compound  space group  theory  result
HfVSi  P4/nmm  HSE12  density of states N(E) averaged over approximately EF ± 0.2 eV 0.296 states/eV per atom
BaCa2PAs  P4mm  DFT (r2SCAN)  crystal density 2.952 g/cm³; nearest-neighbor distance averaged over all atoms 2.867 angstrom; length of lattice vector a 5.028 angstrom; c lattice constant 7.197 angstrom; mean As-site bond distance (CN = 4) 3.052 angstrom